First-principles data

We ran transition-state theory on r2SCAN+rVV10 on the reaction Si-O + H2O → Si-OH + H-O of one molecule with one Si-O bond in amorphous Al2SiO5 (at one 1.61 Å bond picked for a low product, with the attacked Si bonded to 4 O, and the leaving O to 1 Si and 1 Al at an angle of 113° to the bond) (remark: not checked against measurements; a learned potential made the glass; other bonds change too; the search is unsure in glasses with a metal; the highest of 2 saddles; a higher saddle may lie on the way; no tunnelling or back reaction) and found that its log10(r/s⁻¹) for the per-bond rate r at 400 °C and an equilibrium gas pressure of 1 bar is -1.0 and its log10(r/s⁻¹) for the per-bond rate r at 900 °C and an equilibrium gas pressure of 1 bar is 3.9.
We ran transition-state theory on r2SCAN+rVV10 on the reaction Ti-O + H2O → Ti-OH + H-O of one molecule with one Ti-O bond in SrTiO3 in non-crystalline form (at one 1.76 Å bond chosen for a low-energy saddle point, where the Ti under attack has 5 O neighbours and the leaving O has 1 Ti and 2 Sr, its other bonds lying at 96° and 141° to this one) (remark: not checked against measurements; a learned potential made the glass; other bonds change too; may be several orders of magnitude too high; the search is unsure in glasses with a metal; the attacked bond doesn't fully break; no tunnelling or back reaction) and found that its log10(r/s⁻¹) for the per-bond rate r at 25 °C and an equilibrium gas pressure of 1 bar is 12.1.
When the reaction Si-O + HF → Si-F + H-O of one molecule with one Si-O bond in amorphous Zn2SiO4 (at one 1.6 Å bond picked for a low transition state, with the attacked Si bonded to 4 O, and the leaving O to 1 Si and 1 Zn at an angle of 109° to the bond) is calculated with transition-state theory on r2SCAN+rVV10 (remark: not checked against measurements; a learned potential made the glass; other bonds change too; may be several orders of magnitude too high; the search is unsure in glasses with a metal; rough, as the saddle's unstable mode wasn't resolved; a higher saddle may lie on the way; no tunnelling or back reaction), the log10(r/s⁻¹) for the per-bond rate r at 25 °C and an equilibrium gas pressure of 1 bar is 1.9.
We ran transition-state theory on r2SCAN+rVV10 on the reaction Si-Si + HF → Si-F + H-Si of one molecule with one Si-Si bond in H12Si108 model of a-Si:H with 10% H (at a 2.37 Å bond chosen as representative, where the Si under attack is bound to 4 Si and the departing Si to 4 Si, the latter's back bonds at 90°, 96° and 116° to the bond) (remark: not checked against measurements; a learned potential made the glass; some cells of the glass have a lower form; the highest of 2 saddles; no tunnelling or back reaction) and found that its log10(r/s⁻¹) for the per-bond rate r at 400 °C and an equilibrium gas pressure of 1 bar is -2.9 and its log10(r/s⁻¹) for the per-bond rate r at 900 °C and an equilibrium gas pressure of 1 bar is 1.1.
When the reaction Si-N + NH3 → Si-NH2 + H-N of one molecule with one Si-N bond in Si3N4 in non-crystalline form (one bond chosen as representative, 1.74 Å long, coordination 4 N at the attacked Si and 3 Si at the leaving N, angles to the bond at that N 109° and 130°) is calculated with transition-state theory on r2SCAN+rVV10 (remark: not checked against measurements; a learned potential made the glass; other bonds change too; the attacked bond doesn't fully break; a higher saddle may lie on the way; no tunnelling or back reaction), the log10(r/s⁻¹) for the per-bond rate r at 400 °C and an equilibrium gas pressure of 1 bar is -16.2 and the log10(r/s⁻¹) for the per-bond rate r at 900 °C and an equilibrium gas pressure of 1 bar is -7.3.
We ran transition-state theory on r2SCAN+rVV10 on the reaction Al-O + H2O → Al-OH + H-O of one molecule with one Al-O bond in Al2O3 in non-crystalline form (one bond chosen as representative, 1.79 Å long, coordination 4 O at the attacked Al and 3 Al at the leaving O, angles to the bond at that O 125° and 134°) (remark: not checked against measurements; a learned potential made the glass; other bonds change too; may be several orders of magnitude too high; the search is unsure in glasses with a metal; the attacked bond doesn't fully break; no tunnelling or back reaction) and found that its log10(r/s⁻¹) for the per-bond rate r at 25 °C and an equilibrium gas pressure of 1 bar is -33.7.
We ran transition-state theory on r2SCAN+rVV10 on the reaction Si-O + H2O → Si-OH + H-O of one molecule with one Si-O bond in CaMgSi2O6 in non-crystalline form (for one 1.7 Å Si–O bond chosen for its low-energy transition state, attacked Si coordinated by 5 O, leaving O by 2 Si, Si–O–Si angle 126°) (remark: not checked against measurements; a learned potential made the glass; other bonds change too; may be several orders of magnitude too high; the search is unsure in glasses with a metal; no tunnelling or back reaction) and found that its log10(r/s⁻¹) for the per-bond rate r at 25 °C and an equilibrium gas pressure of 1 bar is 7.6.
We ran transition-state theory on r2SCAN+rVV10 on the reaction Si-O + NH3 → Si-NH2 + H-O of one molecule with one Si-O bond in borophosphosilicate glass (Si28B6P4O75, B:P:Si = 3:2:14) (attack at Si in 4-fold O coordination, leaving O attached to 1 P and 1 Si with a bond angle of 123°, at one 1.66 Å bond selected for a low-energy TS) (remark: not checked against measurements; the glass is a bond-switching model; other bonds change too; may be several orders of magnitude too high; includes a lasting rearrangement of the glass; no tunnelling or back reaction) and found that its log10(r/s⁻¹) for the per-bond rate r at 25 °C and an equilibrium gas pressure of 1 bar is 0.2.
When the reaction Si-N + H2O → Si-OH + H-N of one molecule with one Si-N bond in Si2N2O in non-crystalline form (one bond chosen as representative, 1.75 Å long, coordination 4 N at the attacked Si and 3 Si at the leaving N, angles to the bond at that N 90° and 151°) is calculated with transition-state theory on r2SCAN+rVV10 (remark: not checked against measurements; a learned potential made the glass; other bonds change too; may be several orders of magnitude too high; no tunnelling or back reaction), the log10(r/s⁻¹) for the per-bond rate r at 25 °C and an equilibrium gas pressure of 1 bar is -36.5.